First-principles data

LaHfPd6 in P4/mmm; DFT-r2SCAN; width of hyperbolic range 0.00 eV; mean interband ε2 from 800 to 2500 nm 7.7
tetragonal Ga₃Zn₄Sr₂Ge in P-4m2, #115; DFT-r2SCAN; width of hyperbolic range 0.00 eV; mean interband ε2 from 800 to 2500 nm 28